First-principles data

DD-PBE0 on r²SCAN geometries gives an Ca atom dissolved interstitially in amorphous SiBCN with 8% H content (charge +2, Fermi level at mid-gap, mean over cells' lowest sites) (remark: not checked against measurements; the glass is a bond-switching model; the guest binds to a flaw of the glass in some cells; the glass settled further in some cells) a solution energy (atomic Ca reference) of -3.75 eV. PBE0-D3(BJ) on r²SCAN+rVV10 geometries gives one He atom in amorphous organosilicate dielectric (SiCOH) averaging 0.33 methyl groups per silicon atom (simulated as Si₃₀C₁₀O₅₅H₃₀) (at one cell's lowest site, centred 2.74 Å from the nearest atom of the undisturbed glass, closest contact He to H 2.76 Å) (remark: not checked against measurements; the glass is a bond-switching model) a gas insertion energy E_ins (w.r.t. the free gas, negative for binding) of -0.05 eV. RPBE on r²SCAN geometries predicts that Taᵢ in TiSi₂ [No. 70] (remark: not checked against measurements; a lower, disordered structure isn't counted; it pushes an atom of Ti off its site) has a dissolution energy of Ta, referenced to bulk Ta of 2.81 eV. RPBE on r²SCAN geometries predicts that La_Al in ScAl₃ [No. 221] (remark: not checked against measurements) has a solution energy of La relative to bulk La and bulk Al of 2.73 eV. RPBE on r²SCAN geometries predicts that Pt_Ni in AlNi [No. 221] (rich limits set by the pure elements or spontaneous vacancies, ignoring other compounds) (remark: not checked against measurements) has a heat of solution of bulk platinum at the Ni-rich limit of -0.53 eV and a heat of solution of bulk platinum at the Al-rich limit of -1.57 eV. PBEsol on r²SCAN geometries gives zinc interstitial in amorphous TiO₂ (charge +2, Fermi level at mid-gap, mean over cells' lowest sites) (remark: not checked against measurements; a learned potential made the glass) a dissolution energy relative to bulk Zn of -2.34 eV and a solution energy (atomic Zn reference) of -3.93 eV. RPBE on r²SCAN geometries gives Ti on W's site in W2C [P-31m] (rich limits set by the pure elements or spontaneous vacancies, ignoring other compounds) (remark: not checked against measurements) a heat of solution of bulk titanium at the W-rich limit of -1.84 eV and a heat of solution of bulk titanium at the C-rich limit of -1.89 eV. DFT-r2SCAN predicts that rhodium interstitial in amorphous TaN (relaxed from the largest voids, mean over sites) (remark: not checked against measurements; a learned potential made the glass) has a dissolution energy relative to bulk Rh of 0.38 eV. rev-vdW-DF2 on r²SCAN+rVV10 geometries predicts that one H2O molecule in hydrogenated a-C containing 36 atom % H (C₉₆H₅₄ supercell) (at one cell's lowest site, centred 2.15 Å from the nearest atom of the undisturbed glass, closest contact H to C 2.06 Å) (remark: not checked against measurements; the glass is a bond-switching model; for the intact gas, which may also react with the glass) has a gas insertion energy E_ins (w.r.t. the free gas, negative for binding) of -0.36 eV. rev-vdW-DF2 on r²SCAN+rVV10 geometries predicts that one H2 molecule in amorphous SiBCN with 8% H (modelled as Si28B24N54C8H10) (at one cell's lowest site, centred 3.01 Å from the nearest atom of the undisturbed glass, closest contact H to N 2.64 Å) (remark: not checked against measurements; the glass is a bond-switching model; for the intact gas, which may also react with the glass) has a gas insertion energy E_ins (w.r.t. the free gas, negative for binding) of -0.21 eV. DFT-r2SCAN predicts that Hf_Ti in Al₃Ti [No. 139] (rich limits set by the pure elements or spontaneous vacancies, ignoring other compounds) (remark: not checked against measurements) has a heat of solution of bulk hafnium at the Ti-rich limit of 0.14 eV and a heat of solution of bulk hafnium at the Al-rich limit of -1.60 eV. r²SCAN on r²SCAN+rVV10 geometries gives one CO molecule in H₁₂Si₁₀₈ model of a-Si:H with 10% H (at one cell's lowest site, centred 2.21 Å from the nearest atom of the undisturbed glass, closest contact C to H 2.39 Å) (remark: not checked against measurements; a learned potential made the glass; for the intact gas, which may also react with the glass) a gas insertion energy E_ins (w.r.t. the free gas, negative for binding) of 0.30 eV. PBE0-D3(BJ) on r²SCAN+rVV10 geometries gives one CH4 molecule in Si₃₆O₇₅H₆ model of amorphous SiO₂ with a 1:6 OH-to-Si ratio (at one cell's lowest site, centred 3.13 Å from the nearest atom of the undisturbed glass, closest contact H to O 2.43 Å) (remark: not checked against measurements; the glass is a bond-switching model) a gas insertion energy E_ins (w.r.t. the free gas, negative for binding) of -0.25 eV. PBEsol on r²SCAN geometries predicts that an extra sodium atom in organosilicate glass (SiCOH) in which every Si bears one methyl group (charge 0, mean over cells' lowest sites) (remark: not checked against measurements; the glass is a bond-switching model) has a dissolution energy relative to bulk Na of 0.94 eV and a solution energy (atomic Na reference) of -0.21 eV. PBEsol on rescaled r²SCAN geometries gives F trapped at a vacancy in Cu [Fm-3m] (F next to 12 Cu, including the vacancy's formation, F taken from F2 gas) (remark: not checked against measurements) a solution energy E_sol excluding zero-point energy of -0.36 eV. PBEsol on rescaled r²SCAN geometries predicts that Nᵢ in Al [No. 225] (most stable site, N next to 4 Al, N taken from NH3 with release of H2) (remark: the same calculation in r2SCAN missed its lab check on heats of solution) has a solution energy E_sol excluding zero-point energy of 0.36 eV and a solution energy including r2SCAN zero-point energy of -0.04 eV. DFT-r2SCAN gives W on Ta's site in TaSi2 [P6222] (remark: not checked against measurements) a solution energy of W relative to bulk W and bulk Ta of 0.73 eV. PBEsol on rescaled r²SCAN geometries predicts that Arᵢ in Rh [No. 225] (most stable site, Ar next to 4 Rh, Ar taken from Ar gas) (remark: not checked against measurements; the small cell strains the interstitial, raising its energy) has a solution energy E_sol excluding zero-point energy of 12.49 eV and a solution energy including r2SCAN zero-point energy of 12.55 eV. r²SCAN+rVV10 gives one CO2 molecule in non-crystalline SiOCN with 11 atom % H (represented by Si₄₀O₄₀N₁₈C₁₀H₁₄) (at one cell's lowest site, centred 2.85 Å from the nearest atom of the undisturbed glass, closest contact O to H 2.18 Å) (remark: not checked against measurements; the glass is a bond-switching model; for the intact gas, which may also react with the glass) a gas insertion energy E_ins (w.r.t. the free gas, negative for binding) of -0.54 eV and a zero-point energy correction to the solution energy of 0.03 eV. PBE0-D3(BJ) on r²SCAN+rVV10 geometries gives one Ar atom in Si₃N₄ glass (at one cell's lowest site, centred 2.28 Å from the nearest atom of the undisturbed glass, closest contact Ar to N 2.54 Å) (remark: not checked against measurements; a learned potential made the glass) a gas insertion energy E_ins (w.r.t. the free gas, negative for binding) of 2.22 eV. PBEsol on r²SCAN geometries gives Co_Nb in NbC [No. 225] (remark: not checked against measurements; the ideal crystal is unstable in this method) a solution energy of Co relative to bulk Co and bulk Nb of 3.92 eV. DFT-r2SCAN gives Cu on Hf's site in HfC [Fm-3m] (rich limits set by the pure elements or spontaneous vacancies, ignoring other compounds) (remark: not checked against measurements) a heat of solution of bulk copper at the Hf-rich limit of 6.45 eV and a heat of solution of bulk copper at the C-rich limit of 5.00 eV. r²SCAN on r²SCAN+rVV10 geometries predicts that one Ar atom in AlN glass (at one cell's lowest site, centred 2.49 Å from the nearest atom of the undisturbed glass, closest contact Ar to Al 2.58 Å) (remark: not checked against measurements; a learned potential made the glass) has a gas insertion energy E_ins (w.r.t. the free gas, negative for binding) of 1.93 eV. PBEsol on r²SCAN geometries predicts that an extra Ru atom in amorphous In2O3 (charge 0, mean over cells' lowest sites) (remark: not checked against measurements; a learned potential made the glass; charge or spin leaves the guest in some cells) has a dissolution energy relative to bulk Ru of 0.26 eV and a solution energy (atomic Ru reference) of -7.50 eV.